## monoclinic hafnium dioxide (P2_1/c, #14), Zr_Hf-v_O pair, O sublattice position coordinated by 3 Hf atoms, mean separation 2.08 Å, total spin magnetization 1 μB (charge state +1), 0 μB (charge state 0), metastable state of the 0 defect
HSE06 results
remark: such values missed their lab check
PL FWHM (0 K, electron capture, initial charge +1): 0.46 eV